We ran r²SCAN0 on Ca11 O16 Sr4 V1 [#139] and found that its D_calc is 3.99 g/cm³ and its ΔE vs. competing phases is 58 meV/atom.
When C6 Co1 N6 Y1 [#194] is calculated with LDA, the net spin moment is 0.0 μB/atom.
When the (001) surface of HfGe [Pnma] is calculated with r2SCAN, the work function is 4.1 eV.
We ran HSE06 on O16 Sn7 Ti1 [#47] and found that its calculated band gap including spin-orbit coupling is 3.44 eV.
When Ag8 Al7 Lu1 O32 Zn16 [#121] is calculated with r²SCANh, the calculated band gap including spin-orbit coupling is 1.54 eV, the D_calc is 5.89 g/cm³ and the ΔE vs. competing phases is 108 meV/atom.
When Cs2CdTe2 [Ibam] is calculated with r²SCAN+rVV10, the formation energy is -1.1 eV atom⁻¹.
When Li4 Ni3 O16 Ti5 [#8] is calculated with r²SCAN+U+rVV10, the mean atomic volume is 10 Å³/atom.
When S3 Sb1 Sc1 [#166] is calculated with r²SCAN+D4, the formation energy is -1.2 eV atom⁻¹.